Formula, Space group, Functional, Remark, ΔEf [eV per atom]
CuAl5, No. 59, PET-OMat-S (machine-learned potential), -, 0.00
BaCa2As2, P-3m1, PBE, -, -1.20
PbSnCS, No. 156, SCAN, doubtful: it includes the strain energy of another functional's geometry, 0.48
LuNbO4, No. 115, PBEsol, doubtful: it includes the strain energy of another functional's geometry, -3.02